Computed values

Within B3LYP-D4/C-PCM with 12 explicit outer waters, [GeF(OH)$_2$]⁻(aq) (trigonal pyramidal, singlet) is found to have an average Ge–F bond length of 1.955 Å, an average Ge–O(hydroxide) bond length of 1.893 Å, a count of donated hydrogen bonds to outer-sphere water of 2 and a number of H-bonds accepted from outer-shell waters of 6.